Simulation summary

| compound | symmetry | case | theory | remark | work function Φ [eV] | experiment |
|---|---|---|---|---|---|---|
| (10-11) Al5 W1 surface | P6322, hexagonal | outer planes as cut: W/Al/Al/Al at depths of 0.0/0.3/0.6/1.0 Å | RPBE//rev-vdW-DF2 | not checked against measurements | 4.06 | - |
| (430) Cu surface | Fm-3m, cubic | stepped surface with (110) terraces, unreconstructed | r2SCAN+rVV10 on rescaled PBEsol geometries | not checked against measurements | 4.43 | Cu (Fm-3m): work function 4.6 eV (approximate value) |
| RhSi | Pnma | (110) surface, outer planes as cut: Rh2/Si/Si/Rh2 at depths of 0.0/0.5/0.9/1.4 Å, axes: 5.6 × 3.1 × 6.4 Å | r2SCAN+rVV10//rev-vdW-DF2 | not checked against measurements | 4.54 | - |
| (111) Pt1 Si1 surface | Pnma, orthorhombic | outer planes as cut: Si/Pt/Pt/Si at depths of 0.0/0.8/1.1/1.9 Å, axes: 5.7 × 3.6 × 6.0 Å | rev-vdW-DF2 | not checked against measurements; the surface reconstructs far from this termination | 5.03 | Pt1 Si1 (Pnma): work function 5.4 eV (300 K) |